DFT results

Crystal, Symmetry, System, Functional, Remark, V/N [Å³ per atom]
PdAg3, "I4/mmm, tetragonal", uniaxial strain ∥ [001]: +1.5%, DFT-PBE, -, 17.1
ordered AlAs0.5Sb0.5, "P3m1, trigonal", -, DFT-PBEsol, doubtful, 26.0
Ga2TeSe, R3m, -, PBE+D3(BJ), -, 27.1
ZrTaCu2, "P4mm, tetragonal", (001) in-plane biaxial strain of +1%, EAM (force field), -, 15.4